Simulation summary

Within r2SCAN+rVV10, MgSrBaAs2 in Cmc2_1 is found to have a hole mass (along c) of 0.45 m_e, a hole mass (along a) of 0.74 m_e and a hole mass (along b) of 1.4 m_e.

Within r2SCAN+rVV10, PdS6Br2 in P-1 is found to have a hole mass (at 26° from [1−11]) of 0.87 m_e, a hole mass (at 12° from [11−1]) of 1.9 m_e and a hole mass (at 15° from [011]) of 2.7 m_e.

MgN2H6Cl2 in C2/m was studied in r2SCAN+rVV10, where its hole mass (at 5° from the normal to the bc plane) equals 0.72 m_e, its hole mass (along b) equals 2.4 m_e and its hole mass (at 5° from c) equals 2.7 m_e.

Within r2SCAN, AcLaCs2O4 in P2/m is found to have a hole mass (along b) of 1.1 m_e, a hole mass (at 12° from the normal to the bc plane) of 1.1 m_e and a hole mass (at 12° from c) of 2.3 m_e.

Within r2SCAN, Cu2YLa3O8 in P4mm is found to have a hole mass (in the ab plane) of 0.35 m_e.

CuRbCl3 in C2/c was studied in r2SCAN, where its hole mass (at 9° from c) equals 11 m_e, its hole mass (at 9° from the normal to the bc plane) equals 19 m_e and its hole mass (along b) equals 40 m_e.

K6Fe2O5 in Cm was studied in r2SCAN+U, where its hole mass (at 5° from [101]) equals 45 m_e.

Within r2SCAN+rVV10, AgYSe2 in P3m1 is found to have a hole mass (in the ab plane) of 1.1 m_e and a hole mass (along c) of 0.50 m_e.

Within r2SCAN, LaBaF6 in P-1 is found to have a hole mass (at 2° from [011]) of 5.0 m_e and a hole mass (at 25° from a) of 26 m_e.

GdSrLiSe3 in C2/m was studied in r2SCAN+rVV10, where its hole mass (at 11° from [101]) equals 0.42 m_e, its hole mass (at 25° from c) equals 2.1 m_e and its hole mass (along b) equals 4.2 m_e.

Within r2SCAN+U, Y2NiMnO6 in P21/c is found to have a hole mass (at 4° from the normal to the ab plane) of 1.5 m_e, a hole mass (along b) of 2.5 m_e and a hole mass (at 4° from a) of 3.1 m_e.

Within r2SCAN+rVV10, MgRb2Br4 in P2_1/m is found to have a hole mass (along b) of 0.48 m_e.

Hg2Cr2O8·H2O in C2/c was studied in r2SCAN+rVV10, where its hole mass (along b) equals 3.4 m_e, its hole mass (at 8° from [10−1]) equals 4.5 m_e and its hole mass (at 2° from [101]) equals 9.2 m_e.

Within r2SCAN+U, WBaF6 in C2/m is found to have a hole mass (at 3° from c) of 7.5 m_e, a hole mass (along b) of 13 m_e and a hole mass (at 3° from the normal to the bc plane) of 19 m_e.

PdTeI2 in P-1 was studied in r2SCAN+rVV10, where its hole mass (at 22° from the normal to the bc plane) equals 0.48 m_e, its hole mass (at 23° from the normal to the ac plane) equals 1.2 m_e and its hole mass (at 14° from c) equals 1.8 m_e.

LaN in Pmmn was studied in r2SCAN, where its hole mass (along a) equals 0.58 m_e, its hole mass (along c) equals 0.73 m_e and its hole mass (along b) equals 1.1 m_e.